Calculated properties

formula, space group, case, method, mean density of states in a window of roughly ±0.4 eV centred on EF [states/eV per atom]
Au3Cu, "Pm-3m, #221", "Sc atom occupying an Au lattice site (Sc_Au), 1 in 24", DFT-r2SCAN, 0.316